Calculated properties

B1 lead(II) selenide, [001] axis strained uniaxially by +1.5% / WC / hole conductivity effective mass (directional harmonic mean): 0.116 m_e / strain energy per atom: 2.646 meV per atom / σ_uniaxial (tensile > 0): 1.919 GPa [lab value: unstrained PbSe (Fm-3m): hole mass 0.34 m_e (300 K)]
MgSnN2 (space group R-3m) / rev-vdW-DF2 (remark: doubtful) / hole conductivity effective mass (directional harmonic mean): 0.961 m_e
stishovite (silicon dioxide) / AM05 / hole conductivity effective mass (directional harmonic mean): 1.216 m_e
zinc-blende gallium(III) phosphide, under an applied pressure of 1 GPa / RPBE / hole conductivity effective mass (directional harmonic mean): 0.197 m_e [lab value: GaP (F-43m) at ambient pressure: hole mass 0.6 m_e (single value)]
Al3AsSb2 (space group P3m1), +3% uniaxial strain along [0001], other dimensions held / LAK / hole conductivity effective mass (directional harmonic mean): 0.207 m_e / strain energy per atom: 9.339 meV per atom / σ_uniaxial (tensile > 0): 3.444 GPa
InAlPAs (space group Pmm2) / WC / hole conductivity effective mass (directional harmonic mean): 0.175 m_e
Sc2GaN3 (space group No. 164) / LDA / hole conductivity effective mass (directional harmonic mean): 0.639 m_e
Li4H3Cl (space group Pm-3m) / r2SCAN+rVV10 (remark: doubtful) / hole conductivity effective mass (directional harmonic mean): 1.541 m_e
Ga2AlP3 (space group No. 119) / PBEsol / hole conductivity effective mass (directional harmonic mean): 0.252 m_e
carbon (space group No. 227), biaxially strained by -0.8% in the (001) plane / SCC-DFTB (tight binding) / hole conductivity effective mass (directional harmonic mean): 0.433 m_e / strain energy per atom: 2.982 meV per atom / mean biaxial stress (tension positive): -10.77 GPa [lab value: unstrained C (diamond, Fd-3m): hole mass 0.75 m_e (Hall effective mass)]
HfPtSi (space group F-43m), +2.4% biaxial strain in the (001) plane / vdW-DF-C09 / hole conductivity effective mass (directional harmonic mean): 0.410 m_e / strain energy per atom: 14.74 meV per atom / mean biaxial stress (tension positive): 5.233 GPa
InAl2P2As (space group No. 119) / PBE+D3(BJ) / hole conductivity effective mass (directional harmonic mean): 0.249 m_e